Within PBEsol, SrAg2GeS4 in I222 is found to have a ΔE_f of -0.8 eV atom⁻¹. Within LDA, L12 TiCo3 in No. 221 (under biaxial strain of -1.2% in the (111) plane) is found to have a density of states within about 0.2 eV of the Fermi energy of 1.273 states/eV per atom, a ⟨v_F⟩ of 2.516 10⁵ m/s, a largest on-site spin moment of 0.000 Bohr magnetons, an energy difference ΔE with respect to the unstrained lattice of 5.746 meV/atom and a mean in-plane normal stress in the tension-positive convention of -7.380 GPa.